DFT results

Crystal & Symmetry & Method & Long-wave birefringence by independent particles & Long-wave refractive index by independent particles \\
\hline
K2Au2SnS4 & P-1 & r²SCAN+rVV10 with independent particles and HSE06's gap, at long wavelengths & 0.145 & 2.25 \\
BaHgSe2 & Cmc21 & r²SCAN with independent particles and vdW-DF-cx's gap, at long wavelengths & 0.083 & 2.98 \\
ordered Hg0.5Zn1.5GeS4 & C2 & r²SCAN with independent particles and HSE06's gap, at long wavelengths & 0.032 & 2.37 \\
K3Cu2AuAs2 & C2/m & r²SCAN+rVV10 with independent particles and HSE06's gap, at long wavelengths & 0.404 & 2.80 \\
Rb2NaGaSb2 & Ibam & r²SCAN+rVV10 with independent particles and G0W0's gap, at long wavelengths & 0.228 & 2.71 \\
tin tungstate & P2_1/c & r²SCAN+rVV10 with independent particles and HSE06's gap, at long wavelengths & 0.062 & 2.19 \\
SnSbTe2Cl & R3m & r²SCAN+rVV10 with independent particles and HSE06's gap, at long wavelengths & 0.512 & 4.23 \\
PtSc6Cl10 & P-1 & r²SCAN+rVV10 with independent particles and HSE06's gap, at long wavelengths & 0.407 & 2.66 \\
LiRaP & P4/nmm & r²SCAN+rVV10 with independent particles and HSE06's gap, at long wavelengths & 0.215 & 2.93 \\
antifluorite potassium selenide & - & r²SCAN with independent particles and HSE06's gap, at long wavelengths & 0.000 & 1.80 \\
AcTeBr & P2_1/c & r²SCAN with independent particles and HSE06's gap, at long wavelengths & 0.159 & 2.27 \\
CaCuBO3 & P21/m & r²SCAN+rVV10 with independent particles and HSE06's gap, at long wavelengths & 0.239 & 1.95 \\
Li4CdP2 & R3m & r²SCAN+rVV10 with independent particles and r²SCAN+rVV10's gap, at long wavelengths & 0.006 & 2.88 \\
In2ZrBr3Cl3 & R3 & r²SCAN+rVV10 with independent particles and HSE06's gap, at long wavelengths & 0.063 & 2.17 \\
Hg3SnF6 & P-1 & r²SCAN+rVV10 with independent particles and HSE06's gap, at long wavelengths & 0.758 & 2.13 \\
Ge6SiAs4 & Cm & r²SCAN+rVV10 with independent particles and HSE06's gap, at long wavelengths & 0.099 & 3.78 \\
ordered Mg0.5Cd0.5SnP2 & P222_1 & r²SCAN with independent particles and r²SCAN's gap, at long wavelengths & 0.029 & 3.11 \\
K3CuAu2As2 & C2/m & r²SCAN+rVV10 with independent particles and HSE06's gap, at long wavelengths & 0.386 & 2.91 \\
SrHgTi2O6 & R3 & r²SCAN with independent particles and HSE06's gap, at long wavelengths & 0.091 & 2.39 \\
LiMg2TcN4 & Pc & r²SCAN with independent particles and HSE06's gap, at long wavelengths & 0.040 & 2.42 \\
Ba3Ge2O4Te3 & R3m & r²SCAN with independent particles and HSE06's gap, at long wavelengths & 0.130 & 2.22 \\
In2(BF4)F & P-1 & r²SCAN with independent particles and HSE06's gap, at long wavelengths & 0.603 & 1.95 \\
Li3TaSe4 & P-43m & r²SCAN+rVV10 with independent particles and HSE06's gap, at long wavelengths & 0.000 & 2.04 \\
iodine monochloride & P2_1/c & r²SCAN+rVV10 with independent particles and HSE06's gap, at long wavelengths & 0.592 & 2.35 \\